First-principles data

r2SCAN meta-GGA run on cubic C (Fd-3m), carbon–carbon defect pair (C_i–C_i), charge -1, C1 symmetry, local vibrational mode: the 8th highest of 9 found about its light atoms, mostly of atoms other than the defect's C and C finished: fractional contribution to the mode kinetic energy from one C neighbor 1.40 Å from the defect's C = 0.19, fractional contribution to the mode kinetic energy from one C neighbor 1.36 Å from the defect's C = 0.13, mode kinetic-energy fraction on the defect's C with the larger nearest C-C separation = 0.07, fractional contribution to the mode kinetic energy from one C neighbor 1.28 Å from the defect's C = 0.05, fractional contribution to the mode kinetic energy from one C neighbor 1.42 Å from the defect's C = 0.05, fractional contribution to the mode kinetic energy from one C neighbor 1.43 Å from the defect's C = 0.05
HSE06-D3(BJ)//r2SCAN+rVV10 run on fluorinated (110) face of rutile-phase SnO2 carrying 9.3 fluorine atoms per square nanometer, reaction Sn* + 4 F* + HNMe2(g) → Sn vacancy + SnF3(NMe2)(g) + HF(g) at a top Sn atom (originally bonded to 5 O and 1 F), 1.29 nm² cell (remark: r2SCAN+rVV10 missed its lab check on which materials etch; sensitive to the slab's thickness) finished: overall ΔE per removed atom = 5.98 eV